Ti2Al7C in R-3m was studied in DFT (PBEsol), where its density equals 3.19 g cm⁻³ and its DOS at EF equals 0.48 per eV per atom.
Within r2SCAN meta-GGA, RbAgF6 in R-3 is found to have an enthalpy of formation of -1.52 eV atom⁻¹.